Formula, Space group, System, Functional, Surface energy [J m⁻²]
HfNiGe(101̄0) surface, "P6₃mc, no. 186", film 10.6 angstroms in thickness, DFT-PBEsol, 2.44